First-principles data

crystal; case; theory; remark; O 1s XPS binding energy referred to the vacuum level of the surface before adsorption and calibrated to a single measured peak [eV]; O 1s core-level shift with respect to the substrate line [eV]
α-cristobalite SiO2(101) slab with single (Q3) silanols at a coverage of 4.9 nm⁻²; "surface O atom (bonded to H, and to Cl of the adsorbate; accepting an H bond from O, donating an H bond to O; 1.4 Å above the adsorbate-free surface's top heavy atom) beside reacted ClF3 (split into ClF2HO (with OH from the slab, with no bond to the surface) and F (on Si)), coverage 0.61 × 10¹⁴ cm⁻²"; HSE06 ΔSCF on r²SCAN+rVV10 geometries; "its lab check passed, but had no case like this; other products may be lower"; 538.32; 0.37